Compound & Symmetry & Case & Theory & Result \\
\hline
rhombohedral Ti6PdSn & No. 148 & - & optB88-vdW & density of states within about 0.4 eV of the Fermi level 1.267 states/eV per atom \\
orthorhombic Co3GeSi & No. 63 & spins alternating (100) planes & DFT-LDA & density of states within about 0.4 eV of the Fermi level 0.938 states/eV per atom; largest spin moment on one atom 0.002 μB \\
orthorhombic NbPt & No. 62 & - & HISS & density of states within about 0.4 eV of the Fermi level 0.443 states/eV per atom \\
monoclinic Hf3CN2 & No. 12 & C2/m order with 50% unlike pairs & GGA-PBEsol & density of states within about 0.4 eV of the Fermi level 0.256 states/eV per atom \\
orthorhombic Sc4SiSe2S & No. 65 & - & OFR2 & density of states within about 0.4 eV of the Fermi level 0.409 states/eV per atom \\
triclinic Pt7Ni4 & No. 2 & +2% biaxial strain in the (010) plane, other dimensions held & GGA-PBEsol & density of states within about 0.4 eV of the Fermi level 1.515 states/eV per atom; spin polarisation near the Fermi level -36.89 %; largest spin moment on one atom 0.789 μB; mean in-plane stress, positive in tension 10.13 GPa \\
monoclinic NiSi2P3 & No. 9 & - & r²SCAN & density of states within about 0.4 eV of the Fermi level 0.352 states/eV per atom; energy relative to the Imm2 order 22.54 meV/atom \\
Sc8MnCu2 & C2/m & - & BEEF-vdW & density of states within about 0.4 eV of the Fermi level 1.058 states/eV per atom \\
HfTi2Te6 & P-31m & P-31m order with 67% unlike pairs & HSE06+D3(BJ) & density of states within about 0.4 eV of the Fermi level 0.275 states/eV per atom \\
rhombohedral ScHf2Fe9 & No. 166 & -4.5% uniaxial strain along [0001] & r²SCAN & density of states within about 0.4 eV of the Fermi level 0.582 states/eV per atom; spin polarisation near the Fermi level -7.04 %; largest spin moment on one atom 2.429 μB \\
trigonal Hf2TaVS8 & No. 156 & - & r²SCAN & density of states within about 0.4 eV of the Fermi level 0.332 states/eV per atom; spin polarisation near the Fermi level 52.30 %; largest spin moment on one atom 1.299 μB \\
trigonal PdV7Ge4 & No. 164 & - & HSE & density of states within about 0.4 eV of the Fermi level 0.676 states/eV per atom \\
trigonal NiSn4 & No. 152 & on the lattice of IrSn4 & HSE & density of states within about 0.4 eV of the Fermi level 0.363 states/eV per atom \\
trigonal PdRu7Ge4 & No. 164 & - & HISS & density of states within about 0.4 eV of the Fermi level 0.246 states/eV per atom; spin polarisation near the Fermi level 34.66 %; largest spin moment on one atom 2.323 μB \\
orthorhombic In2AlAs3 & No. 63 & on the lattice of In2AlSb3 & HSE & density of states within about 0.4 eV of the Fermi level 0.382 states/eV per atom \\
tetragonal Cu9In2Ge & No. 123 & - & HISS+SOC & density of states within about 0.4 eV of the Fermi level 0.242 states/eV per atom \\
orthorhombic Y6Rh2Al5SnGe4 & No. 38 & - & rev-vdW-DF2 & density of states within about 0.4 eV of the Fermi level 0.367 states/eV per atom \\
Rh6PdCu & C2/m & +1.5% biaxial strain in the (001) plane, other dimensions held & r²SCAN & density of states within about 0.4 eV of the Fermi level 1.355 states/eV per atom; mean in-plane stress, positive in tension 7.952 GPa \\
monoclinic TiSn3SSe7 & No. 6 & -0.8% biaxial strain in the (001) plane & DFT-LDA & density of states within about 0.4 eV of the Fermi level 0.327 states/eV per atom \\
Pd2AuSn & Pmmm & - & r²SCAN & density of states within about 0.4 eV of the Fermi level 0.480 states/eV per atom \\
orthorhombic Ga4Al3N4As3 & No. 44 & - & optB88-vdW & density of states within about 0.4 eV of the Fermi level 0.090 states/eV per atom \\
Ru3Ir & P3m1 & - & optB88-vdW & density of states within about 0.4 eV of the Fermi level 0.830 states/eV per atom \\
rhombohedral Y7LuC3N & No. 160 & at 4.5 GPa & HSE & density of states within about 0.4 eV of the Fermi level 0.462 states/eV per atom \\
Sn2Si5C6Ge & R3m & - & SG4 & density of states within about 0.4 eV of the Fermi level 0.098 states/eV per atom \\
PtPdRu6Si4 & Pm & - & HSE & density of states within about 0.4 eV of the Fermi level 0.463 states/eV per atom \\
trigonal NaLuTe2 & No. 156 & P3m1 order with 25% unlike pairs & GGA-PBEsol & density of states within about 0.4 eV of the Fermi level 0.394 states/eV per atom; energy relative to the P63/mmc order 264.2 meV/atom \\
orthorhombic Ba4CuAuSi6 & No. 42 & - & DFT-LDA & density of states within about 0.4 eV of the Fermi level 0.400 states/eV per atom \\
trigonal ZrTa5C3Ge3 & No. 156 & - & r²SCAN & density of states within about 0.4 eV of the Fermi level 0.534 states/eV per atom \\
orthorhombic MnBBiO & No. 26 & - & GGA-PBEsol & density of states within about 0.4 eV of the Fermi level 0.434 states/eV per atom; largest spin moment on one atom 3.407 μB \\
orthorhombic CoAuInSb & No. 31 & - & mBEEF & density of states within about 0.4 eV of the Fermi level 0.530 states/eV per atom \\
Sn5Ge10C & P3m1 & - & vdW-DF-C09 & density of states within about 0.4 eV of the Fermi level 0.151 states/eV per atom \\
monoclinic CrTa4NbSi6 & No. 10 & - & DFT-LDA & density of states within about 0.4 eV of the Fermi level 0.663 states/eV per atom; spin polarisation near the Fermi level 4.97 %; largest spin moment on one atom 2.194 μB \\